Simulation summary

PBE+D3(BJ) predicts that Sb2InGaSe4Te2 [Cm] (remark: doubtful: the cell and its end members may not have kept one structure) has a mixing enthalpy with respect to Cm SbGaSe2Te and Cm SbInSe2Te of -5.239 meV atom⁻¹.